Q: What does BEEF-vdW on rev-vdW-DF2 geometries give for an ordered monolayer of the phosphonic acid C18H39O3P (R-PO(OH)2 → RPO3H* + H*, R = octadecyl, H* on a surface anion) on bare tetragonal SrTiO3(001), SrO-ended (3.3 molecules/nm², 1 per cell) (remark: this kind of calculation missed its lab check; such changes were mostly too negative; protons moved, so the layer isn't quite the equation's product; includes a rearrangement of the surface)?
A: The ΔΦ (vacuum level shift, no band bending) is 1.69 eV.

Q: What does r2SCAN+rVV10 on rev-vdW-DF2 geometries give for an ordered monolayer of the sulfonic acid C10H5F17O3S (R-SO3H → RSO3* + H*, R = 1H,1H,2H,2H-perfluorodecyl, H* on a surface anion) on unmodified MgO (100) surface (3.79 molecules/nm², 2 per cell) (remark: this kind of calculation missed its lab check; such changes were mostly too negative)?
A: The ΔΦ (vacuum level shift, no band bending) is 2.56 eV.

Task: estimate the rev-vdW-DF2 result for an ordered monolayer of the thiol C18H38S (R-SH → RS* + ½ H2, R = octadecyl) on adsorbate-free Ni(111) surface (5.5 molecules/nm², 2 per cell) (remark: this kind of calculation missed its lab check; such changes were mostly too negative).
Answer: overlayer-induced change in work function ΔW -1.85 eV

Task: estimate the optB88-vdW on rev-vdW-DF2 geometries result for an ordered monolayer of the phosphonic acid C8H19O3P (R-PO(OH)2 → RPO3H* + H*, R = octyl, H* on a surface anion) on bare rutile GeO2(110) (4.2 molecules per nm², 3 per cell) (remark: this kind of calculation missed its lab check; sensitive to the slab's thickness; such changes were mostly too negative; not every molecule is bonded to the surface; a proton has passed between the heads, so the equation gives their average form).
Answer: ΔΦ (vacuum level shift, no band bending) -2.41 eV

Q: What does rev-vdW-DF2 give for an ordered monolayer of the carboxylic acid C13H26O2 (R-COOH → RCOO* + H*, R = dodecyl, H* on a surface anion) on bare hexagonal La2O3(0001) (3.74 molecules per nm², 2 per cell) (remark: this kind of calculation missed its lab check; such changes were mostly too negative; includes a rearrangement of the surface)?
A: The ΔΦ (vacuum level shift, no band bending) is -0.98 eV.

Task: estimate the rev-vdW-DF2 result for an ordered monolayer of the phosphonic acid C11H25O4P (R-PO(OH)2 → RPO3H* + H*, R = 11-hydroxyundecyl, H* on a surface anion) on bare rutile TiO<sub>2</sub>(110) (5.23 molecules/nm², 2 per cell) (remark: this kind of calculation missed its lab check; sensitive to the slab's thickness; such changes were mostly too negative; not every molecule is bonded to the surface; protons moved, so the layer isn't quite the equation's product).
Answer: ΔΦ (vacuum level shift, no band bending) -0.24 eV

Q: What does rev-vdW-DF2 give for an ordered monolayer of the alcohol C4H10O (R-OH → RO* + H*, R = butyl, H* on a surface anion) on pristine (-111) facet of monoclinic-phase ZrO<sub>2</sub> (4.51 molecules/nm², 2 per cell) (remark: this kind of calculation missed its lab check; such changes were mostly too negative; protons moved, so the layer isn't quite the equation's product)?
A: The ΔΦ (vacuum level shift, no band bending) is -1.47 eV.

Task: estimate the optB88-vdW on rev-vdW-DF2 geometries result for an ordered monolayer of the phosphonic acid C18H39O3P (R-PO(OH)2 → RPO3H* + ½ H2, R = octadecyl) on adsorbate-free Ti(0001) surface (3.85 molecules/nm², 2 per cell) (remark: this kind of calculation missed its lab check; r2SCAN+rVV10's magnetism here may be an artefact; such changes were mostly too negative; noisy by about 0.05 eV; a packing that reacted further is lower, so the layer may not last; without spin, though the layer may be magnetic).
Answer: overlayer-induced change in work function ΔW -2.22 eV

Q: What does r2SCAN+rVV10 on rev-vdW-DF2 geometries give for an ordered monolayer of the alcohol C8H18O (R-OH → RO* + H*, R = octyl, H* on a surface anion) on unmodified GaN (10-10) surface (4.06 molecules/nm², 2 per cell) (remark: this kind of calculation missed its lab check; such changes were mostly too negative)?
A: The ΔΦ (vacuum level shift, no band bending) is -0.25 eV.

Task: estimate the r2SCAN+rVV10 on rev-vdW-DF2 geometries result for an ordered monolayer of the phosphonic acid C12H24F3O3P (R-PO(OH)2 → RPO3H* + ½ H2, R = 12,12,12-trifluorododecyl) on adsorbate-free Al(111) surface (3.63 molecules/nm², 1 per cell) (remark: this kind of calculation missed its lab check; such changes were mostly too negative; a thicker slab binds a little more weakly).
Answer: overlayer-induced change in work function ΔW -0.95 eV

Task: estimate the BEEF-vdW on rev-vdW-DF2 geometries result for an ordered monolayer of the carboxylic acid C9H18O2 (R-COOH → RCOO* + ½ H2, R = octyl) on unmodified NiAl (110) surface (4.33 molecules/nm², 1 per cell) (remark: this kind of calculation missed its lab check; such changes were mostly too negative).
Answer: overlayer-induced change in work function ΔW -1.74 eV

Task: estimate the r2SCAN+rVV10 on rev-vdW-DF2 geometries result for an ordered monolayer of the alkyne C8H6 (R-C≡CH → RCC* + ½ H2, R = phenyl) on bare Co(0001) (4.76 molecules per nm², 2 per cell) (remark: this kind of calculation missed its lab check; such changes were mostly too negative).
Answer: overlayer-induced change in work function ΔW -1.39 eV

Q: What does rev-vdW-DF2 give for an ordered monolayer of the aminosilane C15H33NSi (O-H* + R-SiMe2(NMe2) → O-SiMe2R* + HNMe2, R = undec-10-enyl) on 4H-SiC(0001), with one OH on each top Si atom (3.05 molecules per nm², 1 per cell) (remark: this kind of calculation missed its lab check; on the hexagonally stacked one of this polytype's two terraces; such changes were mostly too negative; the uncoated slab has two close forms, which differ in work function; the reference surface relaxed to a lower form)?
A: The ΔΦ (vacuum level shift, no band bending) is 0.00 eV.

Q: What does r2SCAN+rVV10 on rev-vdW-DF2 geometries give for an ordered monolayer of the carboxylic acid C11H5F17O2 (R-COOH → RCOO* + H*, R = 1H,1H,2H,2H-perfluorodecyl, H* on a surface anion) on bare wurtzite ZnO(10-10) (1.99 molecules per nm², 1 per cell) (remark: this kind of calculation missed its lab check; such changes were mostly too negative)?
A: The ΔΦ (vacuum level shift, no band bending) is -0.31 eV.

Task: estimate the optB88-vdW on rev-vdW-DF2 geometries result for an ordered monolayer of the thiol C4H10S (R-SH → RS* + ½ H2, R = butyl) on bare β-Mo2N(001) (5.54 molecules per nm², 1 per cell) (remark: this kind of calculation missed its lab check; r2SCAN+rVV10's magnetism here may be an artefact; such changes were mostly too negative; noisy by about 0.05 eV).
Answer: overlayer-induced change in work function ΔW -1.35 eV

Task: estimate the r2SCAN+rVV10 on rev-vdW-DF2 geometries result for an ordered monolayer of the phosphonic acid C18H39O3P (R-PO(OH)2 → RPO3H* + ½ H2, R = octadecyl) on adsorbate-free Cu(110) surface (4.46 molecules/nm², 2 per cell) (remark: this kind of calculation missed its lab check; such changes were mostly too negative; a thicker slab binds a little more weakly).
Answer: overlayer-induced change in work function ΔW -0.44 eV